* Ba3Sc(CO3)F7 (Cmcm), (221) slab, outermost layer F, subsurface O, from the bulk band edges: r²SCAN valence band maximum below the vacuum level 6.90 eV